Calculated properties

Y3As2Se (space group P-3m1) / r2SCAN / DOS(E_F): 0.24 per eV per atom
Ni20Zn3P6 (space group Fm-3m) / r2SCAN / DOS(E_F): 0.29 per eV per atom
La2RhIr (space group Amm2) / r2SCAN / DOS(E_F): 0.26 per eV per atom
Y3Ni4B4C3 (space group I4/mmm) / r2SCAN / DOS(E_F): 0.29 per eV per atom
NiPtZnAl (space group F-43m) / r2SCAN / DOS(E_F): 0.44 per eV per atom
RhCu3Ga3 (space group P63/m) / r2SCAN / DOS(E_F): 0.36 per eV per atom
Co2AlGe (space group P4/mmm) / r2SCAN / DOS(E_F): 0.29 per eV per atom
Nb2NiTe5 (space group Cmcm) / r²SCAN+rVV10 / DOS(E_F): 0.24 per eV per atom